DFT results

a-InGaZnO4 model prepared by cooling at 270 K/ps, O atom (neighbours Ga at 1.99 Å (which has 5 O), In at 2.06 Å (4 O), In at 2.07 Å (5 O); 3.16 Å from the defect) at an O vacancy (charge 0; the missing O was bonded to 2 In, 1 Ga and 1 Zn; nearest metals Zn at 1.8 Å, In at 1.9 Å, In at 2.7 Å, Ga at 3.3 Å and Ga at 3.5 Å) by r²SCAN ΔSCF (remark: not checked against measurements; a learned potential made the glass; includes a lasting rearrangement of the glass) → core-electron binding energy shift ΔCEBE of O 1s from the O mean in the defect-free film -0.10 eV